{"compound": "near-interface Si dangling bond (three Si–C back bonds) in SiO2/4H-SiC(11-20) after H addition", "system": "distance 0.8 Å from interface 2 into 4H-SiC", "method": "r2SCAN", "remark": "one site in one model; shallow levels aren't counted; a lower structure may be missing", "charge state of lowest formation energy for EF from Ev to Ec of 4H-SiC [e]": 0.00}